Computed values

We ran transition-state theory on r²SCAN+rVV10 (no better than guessing on published processes) on the initial uptake of tricarbonyl(cycloheptatriene)molybdenum after the inhibitor aniline (100 Pa; a layer with a one-molecule gap in each cell wherever it stays) on bare Mo(110) vs. a-SiO<sub>2</sub> (4.1 OH/nm²) (precursor at 10 Pa) (remark: this method missed its lab check on sticking probabilities; first steps on ideal surfaces, not a film's selectivity; one patch of a glass that a learned potential made; the limits are for a further step that takes 1 s or no time; the slab has a lower form; this approach missed its lab check on selectivity; uptake on Mo(110) may be too high; uptake on SiO2 may be too low) and found that its lower estimate of log10 of the relative uptake rate, Mo(110) vs. SiO<sub>2</sub>, at T = 250 °C is 5.8, its lower estimate of log10 of the relative uptake rate, Mo(110) vs. SiO<sub>2</sub>, at T = 350 °C is 5.7, its maximum log10 ratio of uptake rates, Mo(110) over SiO<sub>2</sub>, at 250 °C (upper bound) is 8.5 and its maximum log10 ratio of uptake rates, Mo(110) over SiO<sub>2</sub>, at 350 °C (upper bound) is 10.0.